Simulation summary

monoclinic BiInSe₃ in P2₁/m
functional: perturbation theory (r2SCAN)
optical dielectric constant (AMSET input): 11.6

orthorhombic Cd₂S₃Zn in Cmc2₁
functional: HSE06 hybrid DFT
cell volume per atom: 23.5 Å^3/atom

ZnIn2SnO6 in R3, (10-17) surface
functional: r2SCAN meta-GGA
specific surface energy: 1.21 J/m2

Hf2GaSi in P21/m
functional: r2SCAN meta-GGA
calculated band-gap energy: 0.00 eV

cubic In₅La₃O₁₂ in Ia3̄d
functional: r2SCAN meta-GGA
maximum directional lattice thermal conductivity at room temperature from the Boltzmann transport equation with r2SCAN: 4.19 W/m·K

tetragonal LiRbTe in P4/nmm
functional: HSE06+D3
calculated minimum direct band gap: 3.48 eV
crystal density: 4.13 g/cm^3
energy above the convex hull of competing phases: -75 meV atom⁻¹

LiMoN2 in R3m
functional: r2SCAN meta-GGA
compression modulus: 166 GPa

orthorhombic AlLa₃O₆ in Cmc2₁
functional: r2SCANh
magnetic moment: 0.00 Bohr magnetons per atom